Calculated properties

When MgAsS3 (C2/m) is calculated with r2SCAN+rVV10, the self-trapped hole level depth is 0.52 eV and the EST(h⁺) is 0.16 eV.

When KPb2(CO3)2F (P63/mmc) is calculated with r2SCAN+rVV10, the self-trapped hole level depth is 2.12 eV and the EST(h⁺) is 0.84 eV.

We ran r2SCAN on Sc3AlO6 (scandium aluminum oxide) (R-3) and found that its self-trapped hole level depth is 1.48 eV and its EST(h⁺) is 0.461 eV.

When KNaS2O7 (P-1) is calculated with r2SCAN, the self-trapped hole level depth is 2.67 eV and the EST(h⁺) is 1.144 eV.

We ran r2SCAN on Cu2WO4 (copper tungsten oxide) (P-1) and found that its self-trapped hole level depth is 0.34 eV and its EST(h⁺) is 0.149 eV.

We ran r2SCAN on pyrochlore cadmium pyrotantalate and found that its self-trapped hole level depth is 1.68 eV and its EST(h⁺) is 0.44 eV.

We ran r2SCAN on ZrSiO4 (I41/amd) and found that its self-trapped hole level depth is 1.26 eV, its EST(h⁺) is 0.32 eV and its O-site self-trapped hole (STH) level above the valence band edge is 1.26 eV.

When BaLa2O4 (barium lanthanum oxide) (Fd-3m) is calculated with r2SCAN, the self-trapped hole level depth is 1.27 eV, the EST(h⁺) is 0.47 eV and the O-site self-trapped hole (STH) level above the valence band edge is 1.27 eV.